Simulation summary

r²SCAN+rVV10 gives a short-circuited W(110)/HfO2(001)/W(110) capacitor with a polar Pca2_1 film (8 cation planes thick, bcc W strained to fit the film, abrupt single-domain model, polarization counted from cubic fluorite, with 1/2 O added for each outermost cation at its top interface, polarized away from the top interface, at the interface that the polarization points away from) (remark: not checked against measurements) an interfacial O–W contact density (O in the film, W in the electrode) of 25.5 per nm², a shortest O(film)–W(electrode) distance of 1.98 angstrom, an average O(film)–W(electrode) contact distance of 2.15 angstrom, an interfacial Hf–W contact density (Hf in the film, W in the electrode) of 25.5 per nm², a shortest Hf(film)–W(electrode) distance of 2.98 angstrom and an average Hf(film)–W(electrode) contact distance of 3.56 angstrom.